DFT results

rev-vdW-DF2 run on HfSn2S6 (P-31m) finished: electron effective mass = 0.43 m_0
HSE06+D3(BJ) run on C2As2F12N2Te4 (P21/c), at 2 GPa finished: electron effective mass = 1.63 m_0
optB86b-vdW run on K2CP2 (C2/m) finished: electron effective mass = 1.21 m_0
DFT (PBEsol) run on hexagonal WO3 (P6/mmm), +3.38% shear strain between [1-100] and [0001] finished: electron effective mass = 0.24 m_0 [experimental value: unstrained WO3 (P21/c): electron mass = 0.9 m_e (298 K, approximate value)]
DFT-LDA run on ScAlCl6, 2D form finished: electron effective mass = 1.66 m_0
r2SCAN+D3(BJ) run on Bi4S3Te3 (Cm), +3% (0001) biaxial strain, out-of-plane dimension fixed finished: electron effective mass = 0.25 m_0
HSE06 hybrid DFT run on NaAlSe2 (I-42d) finished: electron effective mass = 0.23 m_0
HSE06+D3 run on CuGaSe2 (Ibam) finished: electron effective mass = 0.43 m_0
r2SCAN meta-GGA run on C5FeS5 (C2/c), pressure: 6 GPa finished: electron effective mass = 3.81 m_0
r2SCAN+D3(BJ) run on C3H3BrN2O3 (P21/m) finished: electron effective mass = 4.55 m_0
DFT (PBEsol) run on Ba3WO6 (Fm-3m), pressure: 5 GPa finished: electron effective mass = 0.64 m_0
TASK run on Pb5ZnSeTe5 (P3m1) finished: electron effective mass = 0.20 m_0